Computed values

| formula | symmetry | case | functional | net spin moment [μB per atom] |
|---|---|---|---|---|
| FeIO₆Rb | No. 149 | pressure: 5 GPa | SCAN | 0.22 |
| BaIrK₂O₄ | No. 119 | (001)-plane biaxial strain: +1% | M06-SX | 0.00 |
| F₆MnTc | No. 225 | antiferromagnetic order between adjacent (001) planes | r2SCAN meta-GGA | 0.00 |
| Fe₄Pd₃Pt | No. 139 | antiferromagnetic order between adjacent (001) planes | PBEsol+SOC | 0.00 |